Calculated properties

hydroxylated α-cristobalite SiO2(101) (single silanols, 4.9 OH/nm²), reaction O-H* + SiHMe(OEt)2 → O-SiHMe(OEt)* + EtOH (first ligand exchange), simulation box cross-sectional area: 1.63 nm2 by RPBE//r²SCAN+rVV10 (remark: not checked against measurements) => pre-reaction adsorption energy (negative = energetically favorable) 0.09 eV, reaction energy after byproduct desorption, relative to the separated reactants -0.12 eV, reaction energy from separated reactants to separated products at the most favorable site found -0.14 eV, energy change on going from infinitely separated reactants to surface-bound products, before any desorb 0.00 eV, gaseous product desorption energy -0.12 eV
Ge(GeH3)2(OH)-H + HO2⁻ reaction (aqueous Ge–H oxidation, Ge cluster model), microsolvated by 3 additional waters, 1 mol/L etchant, concerted oxidation by LC-ωPBE-D3(BJ)/SMD//B3LYP-D4 (remark: this method missed its lab check) => ΔG‡ relative to separated reactants for Ge-O bond formation, H-O bond formation, Ge-H bond breaking, O-O bond breaking and H transfer, 25 °C 141.2 kJ mol⁻¹